Simulation summary

Mg-doped wurtzite ZnO with Mg on 8.33% of cation sites, cell and ions relaxed to zero stress, single Zn44Mg4O48 SQS cell by HSE06 on r²SCAN+rVV10 geometries (remark: this method missed its lab check) => calculated band gap (counting any defect levels) 2.76 eV
antipolar o-HfO2 (Pbca), -3% biaxial strain relative to the polar phase's (101) plane, lowest-energy orientation for this phase by HSE06 on r²SCAN+rVV10 geometries (remark: not checked against measurements) => calculated band gap 6.05 eV
antipolar Pbca-ZrO2 with 3.12% of the host cations replaced by barium and 1.56% of the oxygen sites left vacant to compensate, Zr31BaO63 SQS supercell, one configuration, matched to the polar phase's (111) plane at +2% biaxial strain, own lowest-energy orientation by DFT-LDA (remark: not checked against measurements) => calculated band gap (counting any defect levels) 3.62 eV
4-layer MoS2 with AbA BcB AbA BaB stacking, atomic planes listed from the bottom, A/B/C for anions and a/b/c for cations by HSE06 on r²SCAN+rVV10 geometries (remark: not checked against measurements) => calculated band gap 1.54 eV
wurtzite AlN with Ca on 16.7% of the cation sites and Ge on 16.7% of the cation sites, stress-free, one quasi-random Al32Ca8Ge8N48 cell by DFT (PBEsol) (remark: the same calculation in HSE06 missed its lab check) => calculated band gap (counting any defect levels) 1.63 eV
GaN with dual cation substitution by Zn (25%) and Si (25%) in the layered-hexagonal (h-BN-type) phase, layers held planar, cell and ions relaxed to zero stress, single Ga24Zn12Si12N48 SQS cell by r²SCAN+rVV10 (remark: the same calculation in HSE06 missed its lab check) => calculated band gap (counting any defect levels) 1.47 eV
polar Pca2₁ HfO2 containing Ba on 3.12% of cation sites together with compensating O-site vacancies on 1.56% of O sites, ε = 0% (biaxial), (001) film, Hf31BaO63 SQS supercell, uniform P reversal along the tetragonal-mediated path by HSE06 on r²SCAN+rVV10 geometries (remark: the tetragonal structure is distorted) => calculated band gap (at the transition state) 5.99 eV
antipolar Pbca-HfO2 with 3.12% of the host cations replaced by calcium and 1.56% of the oxygen sites left vacant to compensate, Hf31CaO63 SQS supercell, one configuration, matched to the polar phase's (111) plane at -1% biaxial strain, own lowest-energy orientation by DFT-LDA (remark: not checked against measurements) => calculated band gap (counting any defect levels) 3.79 eV
w-CdSe with a 180° domain wall on (10-10), zigzag-oriented inversion boundary, IDB* structure by HSE06 on r²SCAN+rVV10 geometries (remark: not checked against measurements; small changes of the gap are unreliable) => calculated band gap (of a single domain, on the supercell's k-mesh) 1.53 eV, calculated band gap (with the walls, on the supercell's k-mesh) 1.57 eV, ΔE_VBM relative to a single domain -0.01 eV, conduction band edge energy referenced to the single-domain conduction band edge 0.03 eV
wz-Al0.67Sc0.33N with O impurities on 12.5% of anion lattice sites, compensated by vacancies on 4.17% of cation lattice sites, stress-free, one Al30Sc16N42O6 SQS, homogeneous ferroelectric reversal along the path through the layered-hexagonal nonpolar reference by HSE06 on r²SCAN+rVV10 geometries => calculated band gap (at the transition state) 3.29 eV
monoclinic (P21/c) HfO2 with Gd on 12.5% of the cation sites, Ce on 6.25% of the cation sites and compensating vacancies on 3.12% of the O sites, stress-free, one quasi-random Hf26Gd4Ce2O62 cell by r²SCAN+rVV10 (remark: not checked against measurements; 4f levels left out) => calculated band gap (counting any defect levels) 2.11 eV
Ba-doped SrTiO3 perovskite (3 Ba replacing Sr per 4 f.u.), lowest arrangement found, (001) film at +1% biaxial strain, space group Pmm2 by HSE06 on r²SCAN+rVV10 geometries (remark: not checked against measurements; for one orientation of the dopants) => calculated band gap 3.67 eV
parallel bilayer of SnS2 on H-MoTe2 in AbA BcA stacking, atomic planes listed from the bottom, A/B/C for anions, layers strained to share one in-plane unit cell by rev-vdW-DF2 (remark: not checked against measurements) => calculated band gap 0.25 eV
rutile TiO2 with 2 La_Ti and 2 Li_i per 8-f.u. cell, lowest arrangement found, stress-free, space group Ima2 by DD-PBE0 on r²SCAN+rVV10 geometries (remark: not checked against measurements) => calculated band gap 4.51 eV
polar orthorhombic (Pca21) ZrO2 with Ce on 6.25% of the cation sites, Zr30Ce2O64 SQS supercell, one configuration, matched to the polar phase's (001) plane at +1% biaxial strain, own lowest-energy orientation by HSE06 on r²SCAN+rVV10 geometries (remark: not checked against measurements) => calculated band gap (counting any defect levels) 3.95 eV
polar Pca2₁ Hf0.5Zr0.5O2 containing Gd on 12.5% of cation sites together with compensating O-site vacancies on 3.12% of O sites, (111) film, biaxial strain ε = -2%, one quasi-random cation arrangement in a Hf14Zr14Gd4O62 cell by DFT-LDA (remark: not checked against measurements; 4f levels left out) => calculated band gap (counting any defect levels) 3.72 eV
wurtzite GaN with 4.17% Ca and 2.08% Ta on the cation sublattice, cell and ions relaxed to zero stress, single Ga45Ca2TaN48 SQS cell by HSE06 on r²SCAN+rVV10 geometries (remark: this method missed its lab check) => calculated band gap (counting any defect levels) 3.09 eV
polar orthorhombic (Pca21) ZrO2 with Y on 12.5% of the cation sites, Ce on 6.25% of the cation sites and compensating vacancies on 3.12% of the O sites, stress-free, one quasi-random Zr26Y4Ce2O62 cell by r²SCAN+rVV10 (remark: not checked against measurements; the polar phase is strongly distorted) => calculated band gap (counting any defect levels) 2.15 eV
monoclinic (P21/c) ZrO2 with La on 12.5% of the cation sites and compensating vacancies on 3.12% of the O sites, with the dopants filling adjacent cation planes in turn, normal to the polar phase's c axis, stress-free, Zr28La4O62 cell by hybrid DFT (HSE06) (remark: not checked against measurements) => calculated band gap (counting any defect levels) 5.33 eV
polar Pca2₁ Hf0.5Zr0.5O2 containing Ca on 3.12% of cation sites together with compensating O-site vacancies on 1.56% of O sites, Zr16Hf15CaO63 SQS supercell, one configuration, matched to the polar phase's (111) plane at +3% biaxial strain, own lowest-energy orientation by HSE06 on r²SCAN+rVV10 geometries (remark: not checked against measurements) => calculated band gap (counting any defect levels) 5.16 eV
antipolar Pbca-Hf0.5Zr0.5O2 with 12.5% of the host cations replaced by aluminum and 3.12% of the oxygen sites left vacant to compensate, cell and ions relaxed to zero stress, single Hf14Zr14Al4O62 SQS cell by HSE06 on r²SCAN+rVV10 geometries (remark: not checked against measurements) => calculated band gap (counting any defect levels) 5.39 eV
HfO2 in the tetragonal P42/nmc structure with Sm replacing 6.25% of the cations, charge-balanced by vacancies on 1.56% of the O sites, cell and ions relaxed to zero stress, single Hf30Sm2O63 SQS cell by r²SCAN+rVV10 (remark: not checked against measurements; the tetragonal cell is distorted, and is tetragonal only on average; 4f levels left out) => calculated band gap (counting any defect levels) 4.93 eV
polar orthorhombic (Pca21) ZrO2 with C on 3.12% of the cation sites, zero stress, one Zr31CO64 SQS supercell, best unconstrained minimum-energy path found for switching 32 f.u. by HSE06 on r²SCAN+rVV10 geometries => calculated band gap (at the transition state) 5.52 eV
erbium-doped AlN, rocksalt phase, doping level 16.7% of cation sites, cell and ions relaxed to zero stress, single Al40Er8N48 SQS cell by HSE06 on r²SCAN+rVV10 geometries (remark: this method missed its lab check; 4f levels left out) => calculated band gap (counting any defect levels) 3.25 eV